First-principles data

| Crystal | Case | Theory | Remark | Result |
|---|---|---|---|---|
| gas-phase reaction TiCl4(C2H4) → TiCl4 + C2H4 | - | CCSD(T)//PBE0-D3(BJ) | not checked against measurements; a ligand is only loosely held | BDE_298 6.2 kJ mol⁻¹ |
| the gas-phase reaction InCl2(NC4H8) → InCl2 + NC4H8 | NC4H8: pyrrolidino | CCSD(T)//PBE0-D3(BJ) | not checked against measurements | BDE_298 232.9 kJ mol⁻¹ |
| gas-phase reaction SnMe(NH2)3 → SnMe(NH2)2 + NH2 | - | PBE0-D3(BJ) | not checked against measurements | BDE_298 297.1 kJ mol⁻¹; reaction entropy at 298 K and 1 bar 168 J/(mol K) |
| gas-phase reaction InCl3(PMe3) → InCl3 + PMe3 | - | ωB97M(2)//PBE0-D3(BJ) | this method missed its lab check | BDE_298 142.4 kJ mol⁻¹ |
| gas-phase reaction As(iPr)3 → As(iPr)2 + iPr | - | r²SCAN-D4//PBE0-D3(BJ) | - | BDE_298 213.2 kJ mol⁻¹ |
| gas-phase reaction TiCl3(OH) → TiCl3 + OH | - | ωB97M(2)//PBE0-D3(BJ) | not checked against measurements | BDE_298 430.3 kJ mol⁻¹ |
| gas-phase reaction ReCp(vtms)(CO)2 → ReCp(vtms)(CO) + CO | vtms: vinyltrimethylsilane | CCSD(T)//PBE0-D3(BJ) | not checked against measurements | BDE_298 206.2 kJ mol⁻¹ |
| the gas-phase reaction GeH3(iBu) → GeH3 + iBu | - | r²SCAN-D4//PBE0-D3(BJ) | - | BDE_298 286.6 kJ mol⁻¹ |
| the gas-phase reaction SiH2(NCMe) → SiH2 + MeCN | NCMe: acetonitrile | ωB97M-V//PBE0-D3(BJ) | not checked against measurements | BDE_298 83.4 kJ mol⁻¹; free energy change ΔG for the reaction at 298 K, 1 bar 45 kJ mol⁻¹; free energy change ΔG for the reaction at 500 K, 1 bar 18 kJ mol⁻¹; free energy change ΔG for the reaction at 700 K, 1 bar -9 kJ mol⁻¹ |
| gas-phase reaction YCp2(NiPr2) → YCp2 + NiPr2 | - | PBE0-D3(BJ) | not checked against measurements | BDE_298 339.7 kJ mol⁻¹; reaction entropy at 298 K and 1 bar 209 J/(mol K) |
| gas-phase reaction BCpCl2 → BCpCl + Cl | - | r²SCAN-D4//PBE0-D3(BJ) | not checked against measurements | BDE_298 468.0 kJ mol⁻¹ |
| the gas-phase reaction InMe2(OH) → InMe2 + OH | - | ωB97M(2)//PBE0-D3(BJ) | not checked against measurements | BDE_298 396.4 kJ mol⁻¹ |
| gas-phase reaction NbCl5(NCMe) → NbCl5 + MeCN | NCMe: acetonitrile | CCSD(T)//PBE0-D3(BJ) | not checked against measurements | BDE_298 70.5 kJ mol⁻¹ |
| the gas-phase reaction HfCl2(NMe2)2 → HfCl(NMe2)2 + Cl | - | CCSD(T)//PBE0-D3(BJ) | not checked against measurements | BDE_298 525.5 kJ mol⁻¹ |
| gas-phase reaction Si(tBu)Cl3 → SiCl3 + tBu | - | ωB97M(2)//PBE0-D3(BJ) | - | BDE_298 370.2 kJ mol⁻¹ |
| gas-phase reaction Pt(dmp)2 → Pt(dmp) + dmp | dmp: 3-dimethylaminopropyl | PBE0-D3(BJ) | not checked against measurements | BDE_298 407.9 kJ mol⁻¹; reaction entropy at 298 K and 1 bar 257 J/(mol K) |
| gas-phase reaction Zn(acac)2(AsH3) → Zn(acac)2 + AsH3 | acac: acetylacetonato | r²SCAN-D4//PBE0-D3(BJ) | not checked against measurements; a ligand is only loosely held | BDE_298 10.8 kJ mol⁻¹ |
| gas-phase reaction Bi(iPr)Cl2 → BiCl2 + iPr | - | ωB97M-V//PBE0-D3(BJ) | not checked against measurements | BDE_298 188.6 kJ mol⁻¹; free energy change ΔG for the reaction at 298 K, 1 bar 133 kJ mol⁻¹; free energy change ΔG for the reaction at 500 K, 1 bar 94 kJ mol⁻¹; free energy change ΔG for the reaction at 700 K, 1 bar 56 kJ mol⁻¹ |
| gas-phase reaction HfF4(CO) → HfF4 + CO | - | r²SCAN-D4//PBE0-D3(BJ) | not checked against measurements | BDE_298 29.3 kJ mol⁻¹ |
| gas-phase reaction Al(allyl)Cl2 → AlCl2 + allyl | - | ωB97M(2)//PBE0-D3(BJ) | not checked against measurements | BDE_298 282.7 kJ mol⁻¹ |
| gas-phase reaction BH2(NH2) → BH2 + NH2 | - | r²SCAN-D4//PBE0-D3(BJ) | not checked against measurements | BDE_298 568.7 kJ mol⁻¹ |
| gas-phase reaction In(NH2) → In + NH2 | - | ωB97M-V//PBE0-D3(BJ) | not checked against measurements; spin-orbit coupling is treated only roughly | BDE_298 298.5 kJ mol⁻¹; free energy change ΔG for the reaction at 298 K, 1 bar 267 kJ mol⁻¹; free energy change ΔG for the reaction at 500 K, 1 bar 245 kJ mol⁻¹; free energy change ΔG for the reaction at 700 K, 1 bar 224 kJ mol⁻¹ |
| gas-phase reaction Hf(GeH3)Cl3 → HfCl3 + GeH3 | - | CCSD(T)//PBE0-D3(BJ) | not checked against measurements | BDE_298 256.5 kJ mol⁻¹ |
| gas-phase reaction MnCp(CO)2(NH3) → MnCp(CO)2 + NH3 | - | CCSD(T)//PBE0-D3(BJ) | a ground state's spin is unsure; a large T1 diagnostic | BDE_298 132.3 kJ mol⁻¹ |
| gas-phase reaction GeCl4(NHMe2) → GeCl4 + HNMe2 | - | ωB97M-V//PBE0-D3(BJ) | not checked against measurements | BDE_298 31.8 kJ mol⁻¹; free energy change ΔG for the reaction at 298 K, 1 bar -17 kJ mol⁻¹; free energy change ΔG for the reaction at 500 K, 1 bar -50 kJ mol⁻¹; free energy change ΔG for the reaction at 700 K, 1 bar -83 kJ mol⁻¹ |
| gas-phase reaction LaCl2(NEt2) → LaCl2 + NEt2 | - | r²SCAN-D4//PBE0-D3(BJ) | not checked against measurements | BDE_298 344.6 kJ mol⁻¹ |
| gas-phase reaction SiH3(NCO) → SiH3 + NCO | - | ωB97M-V//PBE0-D3(BJ) | not checked against measurements | BDE_298 485.8 kJ mol⁻¹; free energy change ΔG for the reaction at 298 K, 1 bar 443 kJ mol⁻¹; free energy change ΔG for the reaction at 500 K, 1 bar 411 kJ mol⁻¹; free energy change ΔG for the reaction at 700 K, 1 bar 379 kJ mol⁻¹ |
| gas-phase reaction BH3(NH2Me) → BH3 + MeNH2 | - | PBE0-D3(BJ) | this method missed its lab check | BDE_298 152.7 kJ mol⁻¹; reaction entropy at 298 K and 1 bar 150 J/(mol K) |
| gas-phase reaction ZrH(NMe2)3 → ZrH(NMe2)2 + NMe2 | - | CCSD(T)//PBE0-D3(BJ) | not checked against measurements | BDE_298 392.1 kJ mol⁻¹ |
| the gas-phase reaction SnH3(NMe2) → SnH3 + NMe2 | - | r²SCAN-D4//PBE0-D3(BJ) | not checked against measurements | BDE_298 222.8 kJ mol⁻¹ |
| the gas-phase reaction SiCl2(NMe2)2 → SiCl2(NMe2) + NMe2 | - | ωB97M-V//PBE0-D3(BJ) | not checked against measurements | BDE_298 414.8 kJ mol⁻¹; free energy change ΔG for the reaction at 298 K, 1 bar 354 kJ mol⁻¹; free energy change ΔG for the reaction at 500 K, 1 bar 313 kJ mol⁻¹; free energy change ΔG for the reaction at 700 K, 1 bar 271 kJ mol⁻¹ |
| gas-phase reaction ScCl → Sc + Cl | - | ωB97M-V//PBE0-D3(BJ) | not checked against measurements; spin-contaminated; a ground state's spin is unsure | BDE_298 439.8 kJ mol⁻¹; free energy change ΔG for the reaction at 298 K, 1 bar 408 kJ mol⁻¹; free energy change ΔG for the reaction at 500 K, 1 bar 387 kJ mol⁻¹; free energy change ΔG for the reaction at 700 K, 1 bar 365 kJ mol⁻¹ |